First-principles data

CuSe (Cmcm)
functional: PBE+D3(BJ)
electronic DOS in a window of about ±0.4 eV centered on the Fermi energy: 0.356 states/eV per atom

RbBF4 (P4/mbm)
functional: PBE
mass per unit volume: 3.724 g/cc
average nearest-neighbour interatomic distance: 1.822 Å
lattice parameter along the a axis: 5.414 Å
lattice parameter c: 5.241 Å
mean distance d_avg of the 6 nearest atoms from the B site: 1.735 Å